SevenNet-0 (machine-learned potential) gives the (110) face of YInN2 (No. 123) (slab thickness = 4.8 Å) a surface energy of 0.78 J/m2.
HSE06@PBE predicts that the (100) face of HInO2 (No. 31) (slab thickness = 6.6 Å) has an ionization energy of 8.05 eV.
GGA-PBEsol gives Sb replacing Se (SbSe) in a sheet of In2SeS (1 of 9 replaced) (remark: doubtful) a work function of 5.91 eV.
GGA-PBEsol predicts that a sheet of HfZrTiSe6 has an ionization energy of 5.43 eV.
PBE+D3(BJ) gives a sheet of PTeAsSe2 (No. 8) (1 ML) an energy of formation of 0.09 eV/atom.
LDA gives a sheet of WSSe (No. 160) (1 ML) (remark: doubtful) an ionization energy of 5.32 eV.
MS2 predicts that a sheet of GeHfO3 has an ionization energy of 6.02 eV.
GGA-PBEsol predicts that a neutral vacant N site (VN) (next to 1 In, 4 Sc and 1 Y) in YSc2InN4 (No. 139) (cell size N_atoms = 32) (remark: doubtful) has a net spin moment of the cell of 0.405 μB and a largest spin moment on one atom of 0.064 μB.
GGA-PBE gives Au replacing Ni (AuNi) (16-fold site) in C15b HfNi5 (1 of 20 replaced) (remark: doubtful) a density of states within about 0.4 eV of the Fermi level of 0.986 states/eV per atom.
GGA-PBE gives Li2Mg4GaAg (P4/mmm) a volume of 18.6 Å³/atom.
PBE+D3(BJ) predicts that a sheet of In2TeSe (No. 160) (1 ML) has a theoretical smallest direct gap of 1.173 eV.
GGA-PBE gives a (10-10) film of TiMoN2 (film thickness ~7 Å) a density of states within about 0.2 eV of the Fermi level of 0.578 states/eV per atom.
GGA-PBEsol predicts that a neutral Ga-on-In antisite in InGaAl2O6 (R3) (40-atom cell, from the pure elements) has a defect formation energy of -0.74 eV.
r²SCAN predicts that the (010) face of ferroselite (iron diselenide) (slab thickness = 14.5 Å) (remark: doubtful) has an electron affinity of 4.85 eV.
GGA-PBE gives GeSc2Te4 (I-4m2) a volume of 29.2 Å³/atom.
rev-vdW-DF2 predicts that a sheet of Sn2SeTe (No. 11) (2-layer-thick film) has a cleavage energy of 0.47 J/m2.